First-principles data

compound & symmetry & method & volume [Å^3/atom] \\
\hline
triclinic BaHfSnTe5 & P1, no. 1 & DFT-r2SCAN & 36 \\